HISS predicts that oxygen interstitial near the heterointerface of an amorphous Al2O3 film on amorphous InGaZn4O7 (7.0 Å into the amorphous InGaZn4O7 from interface 2, bonded to 1 In + 3 Zn at charge +2, bonded to 1 Ga + 2 In + 1 Zn at charge -2) (remark: one site in one model; a metastable level in HSE06; the defect moves or rebonds away from this site; not converged with the cell's size; the same calculation in HSE06 missed its lab check) has a transition level above valence band of amorphous InGaZn4O7 (-1/-2) of 1.47 eV.

HISS gives V_O–N complex near the a-HfO2/a-InGaZn4O7 interface (6.7 Å from interface 1 on the amorphous InGaZn4O7 side) (remark: one site in one model; includes a wider rearrangement of the stack; the same calculation in HSE06 missed its lab check) a transition level above valence band of amorphous InGaZn4O7 (+3/+2) of 1.73 eV, a transition level above valence band of amorphous InGaZn4O7 (+2/+1) of 2.18 eV, a transition level above valence band of amorphous InGaZn4O7 (+2/0) of 2.17 eV and a transition level above valence band of amorphous InGaZn4O7 (+1/-1) of 2.15 eV.